Compound, Symmetry, System, Theory, Result
AlAgMo3Nb3, No. 146, -, HSE06, density of states within about 0.4 eV of the Fermi level 0.784 states/eV per atom; shear modulus (Hill average) 74.50 GPa; Young's modulus (Hill average) 199.2 GPa; elastic constant C11 300.3 GPa; elastic constant C12 138.9 GPa; elastic constant C13 165.9 GPa
TaZr4N4, No. 87, "V_Zr^{×} defect, 36-atom cell", r²SCAN+SOC, density of states within about 0.4 eV of the Fermi level 0.359 states/eV per atom